DFT results

* SrPdAuSi$_{2}$ in I$\bar{4}$m2, no. 119, uniaxial strain ∥ [110]: +1.2%: MACE-MPA-0 (machine-learned potential) volume 19.5 Å³/atom
* Fr$_{2}$CuAgTiS$_{4}$ in C222, no. 21: GGA-PBEsol lowest optical phonon at the zone centre (negative if imaginary) 23.37 cm⁻¹, mean electronic relative permittivity 5.631, long-wavelength refractive index (mean over directions) 2.373